DFT results

| Crystal | Symmetry | Theory | Result |
|---|---|---|---|
| K2NiF4-type Eu$_{2}$TiO$_{4}$ | - | r2SCAN+rVV10 | density 7.51 g/cm³; energy above competing phases -7 meV/atom; cohesive energy 6.46 eV/atom; states at Fermi level 0.37 per eV per atom |
| Y$_{13}$Ni$_{6}$ | Im-3 | DFT-r2SCAN | magnetic moment 0.1 μB/atom |
| Ag$_{2}$Pt$_{2}$O$_{7}$ | Fd-3m | DFT-r2SCAN | density 9.39 g/cm³; cohesive energy 3.77 eV/atom; states at Fermi level 0.28 per eV per atom |
| ordered AgI$_{0.5}$Cl$_{0.5}$ | R32 | DFT-r2SCAN | calculated band gap 2.0 eV |